DFT results

1. monoclinic Ag3CdIn (P21/m), (0 1 0) facet: RPBE (remark: on (010), next to Ag, Cd and In) dissociation barrier of adsorbed O2 (RPBE) 0.30 eV, ETS for O2 dissociation in RPBE -0.04 eV, RPBE energy of O2 fragments coadsorbed on neighboring sites -2.02 eV
2. Cu8As (I4/mmm), (301) surface: RPBE (remark: on (301), next to Cu) dissociation barrier of adsorbed O2 (RPBE) 0.13 eV, RPBE energy of O2 fragments coadsorbed on neighboring sites -2.70 eV
3. rhombohedral La3Pd4 (R-3), (14-50) facet: RPBE (remark: on (14−50), next to La) dissociation barrier of adsorbed O2 (RPBE) 0.022 eV
4. tetragonal CuGeAs2 (I-42d), (0 0 1) facet: RPBE (remark: on (001), next to As, Cu and Ge) dissociation barrier of adsorbed O2 (RPBE) 0.06 eV